Computed values

| Crystal | Space group | Theory | Density [g/cc] | ΔE vs. competing phases [meV per atom] | Cohesive energy [eV per atom] |
|---|---|---|---|---|---|
| cesium bismuth copper iodide (Cs2BiCuI6) | No. 160 | r2SCAN | 4.70 | 27 | 2.49 |